Calculated properties

## 4H-CSi, V_C–Al_Si pair, 4H polytype, charge -2, spin 1/2, on the hexagonal site of Si and the quasi-cubic site of C, about Cs symmetry, nucleus: C with 4 Si at 1.89 to 1.90 Å, 4.82 Å from the atom with the most spin, mean of 2 alike
hybrid DFT (HSE06) results
smallest-magnitude principal value of the ¹³C hyperfine tensor: 2.46 MHz
principal ¹³C hyperfine coupling constant of intermediate magnitude: 2.50 MHz
largest-magnitude principal component of the carbon-13 HFC tensor: 3.34 MHz
part of the ¹³C hyperfine constant a_iso due to core-electron spin polarization: -0.19 MHz

## diamond (C), point defect Mg_C, charge 0, spin 1, about C3v symmetry, nucleus: C with 3 C at 1.48 to 1.49 Å and 1 Mg at 1.86 Å, with the most spin, mean of 3 alike
hybrid DFT (HSE06) results
smallest-magnitude principal value of the ¹³C hyperfine tensor: 5.23 MHz
principal ¹³C hyperfine coupling constant of intermediate magnitude: 5.75 MHz
largest-magnitude principal component of the carbon-13 HFC tensor: 83.3 MHz
part of the ¹³C hyperfine constant a_iso due to core-electron spin polarization: -30.6 MHz

## β-Si3N4 (P63/m), C on Si's site next to interstitial O, charge -1, spin 1/2, about C1 symmetry, nucleus: C with 1 O at 1.22 Å and 2 N at 1.42 to 1.43 Å, part of the defect, 3.2 Å from the atom with the most spin
hybrid DFT (HSE06) results
remark: this charge is never the stable one
smallest-magnitude principal value of the ¹³C hyperfine tensor: -0.58 MHz
principal ¹³C hyperfine coupling constant of intermediate magnitude: -0.67 MHz
largest-magnitude principal component of the carbon-13 HFC tensor: 0.69 MHz
part of the ¹³C hyperfine constant a_iso due to core-electron spin polarization: 0.03 MHz